[LDA] NaCl-type AlN with calcium substituting for 6.25% of the cations and charge-balancing vacancies at 2.08% of the nitrogen positions, zero external stress, random alloy modelled by one Al45Ca3N47 SQS (remark: the same calculation in r2SCAN+rVV10 missed its lab check): energy relative to the wurtzite phase = 180.1 meV per formula unit
[HSE06 on r2SCAN geometries] amorphous In-Ga oxide (In:Ga = 2:1), O atom (bonded to 1 In and 2 Ga; 2.96 Å from the defect) at interstitial H (charge +1; as a hydroxyl; nearest metals Ga at 2.4 Å, In at 2.6 Å, Ga at 2.7 Å, In at 2.7 Å and Ga at 2.8 Å) (remark: such values missed their lab check; a learned potential made the glass): NQCC C_Q for ¹⁷O = 5.30 MHz
[DD-r2SCAN] beta-Si3N4, Ta at an interstitial site, net spin moment: 0 μB for charge -1, 1 μB for charge -2, metastable defect configuration for charge -1 (remark: one charge is never the lowest (negative U); a lower electronic state was found; the same atoms are lower as another defect): mass-weighted atomic displacement between the relaxed -1 and -2 charge states = 1.27 amu^½ Å, largest atomic displacement between the -1 and -2 charge states = 0.08 Å
[r2SCAN+rVV10] previously adsorbate-free (110) face of rutile-structure GeO2 loaded with 8.4 HCl per square nanometer, removal of one surface atom as GeCl4(g), 1.07 nm^2 surface supercell (remark: not checked against measurements; an upper bound; sensitive to the slab's thickness): removal energy at the easiest site found, with any ligands taken from the surface = 1.25 eV